{"compound": "tetragonal YScIn2N4", "space_group": "No. 99", "system": "+1% biaxial strain in the (001) plane", "method": "SevenNet-l3i5+D3(BJ) (machine-learned potential)", "remark": "without LO-TO splitting", "highest-frequency Γ mode without LO–TO splitting [cm-1]": 608}
{"compound": "orthorhombic BaCaZnBi2", "space_group": "No. 36", "method": "DFT (PBEsol)", "remark": "without LO-TO splitting", "highest-frequency Γ mode without LO–TO splitting [cm-1]": 215}